Ni4Ti2ZrHfSi4 (Cm) by SevenNet-l3i5 (machine-learned potential) (remark: doubtful: it relaxed to a cell whose proportions differ from the given one's by over 8%) → bulk modulus 164 GPa
Au2La3 (Fmmm) by r²SCAN → bulk modulus 39 GPa